Calculations on a Br dopant on a Se site (Br_Se) (site 4 of 4) in Pt5SSe4Te5 (space group P3m1, no. 156) (1 out of 12) with SevenNet-l3i5 (machine-learned potential) (remark: doubtful: it includes the strain energy of another functional's geometry) yield a substitution energy of 0.10 eV.

Calculations on a Ba dopant on a Sr site (Ba_Sr) in SrRhAs (space group P6_3/mmc, no. 194) (1 out of 8) with PBEsol yield a DOS within ~0.4 eV of E_F of 0.769 states/eV per atom.